We ran PBEsol ΔSCF on r²SCAN+rVV10 geometries on a surface Hf atom (bonded to 6 O, and to F of the adsorbate; 1.0 Å below the adsorbate-free surface's top heavy atom; one of 2 alike) beside the adsorbed product of the step MoF6 → MoF5* + F* on bare m-HfO2(-111) surface (adsorbed at a surface density of 0.76 × 10¹⁴ per cm²) (remark: its lab check passed, but had no case like this; its calibration, in a metal, may not carry over; the product may have lower forms; less sure for a transition metal in a compound) and found that its binding energy E_b of the hafnium 4f7/2 level with respect to the vacuum level of the surface without adsorbates (calibrated to one measured line) is 21.67 eV.

When a Hf atom (bonded to 4 Cl, and to 2 As and Ga of the surface) of intact adsorbed HfCl4 on pristine GaAs(110) (adsorbed at a surface density of 0.74 × 10¹⁴ per cm²) is calculated with PBEsol ΔSCF on r²SCAN+rVV10 geometries (remark: its lab check passed, but had no case like this; its calibration, in a metal, may not carry over; less sure, as electrons probably drifted into a level that the hole pulls down; less sure for a transition metal in a compound), the binding energy E_b of the hafnium 4f7/2 level with respect to the vacuum level of the surface without adsorbates (calibrated to one measured line) is 21.72 eV.

We ran HSE06 ΔSCF on r²SCAN+rVV10 geometries on a Hf atom (in Cl2HHfSe; bonded to 2 Cl and Se, and to 2 O of the surface) of the adsorbed product of the step O-HfCl3* + H2Se → O-HfCl2(SeH)* + HCl (earlier: HfCl4 binds at O-H and loses Cl as HCl) on (101) face of alpha-cristobalite SiO2 carrying 4.9 hydroxyls per square nanometre as single silanols (adsorbed at a surface density of 0.61 × 10¹⁴ per cm²) (remark: its lab check passed, but had no case like this; its calibration, in a metal, may not carry over; the product may have lower forms; less sure for a transition metal in a compound) and found that its binding energy E_b of the hafnium 4f7/2 level with respect to the vacuum level of the surface without adsorbates (calibrated to one measured line) is 22.94 eV.

When a Hf atom (in C11H13Hf; bonded to 11 C, and to 2 O of the surface) of reacted HfCp2Me2 (split into C11H13Hf (on O) and CH3 (on Mo)) on O(2×1)/Mo(110) with threefold-hollow adsorption at θ_O = 0.5 (adsorbed at a surface density of 0.89 × 10¹⁴ per cm²) is calculated with r²SCAN ΔSCF on r²SCAN+rVV10 geometries (remark: its lab check passed, but had no case like this; its calibration, in a metal, may not carry over; other products may be lower; less sure for a transition metal in a compound), the Hf 4f7/2 BE (vs. E_F, one-point calibration to experiment) is 16.13 eV.